At the DFT-r2SCAN level, the (010) surface of B5N2P3 [Imm2] (14.8 Å film) shows an EA of 5.19 eV.

At the DFT-PBE level, a chalcopyrite MgSiAs2(110) slab (10.5 Å film) shows an EA of 4.23 eV.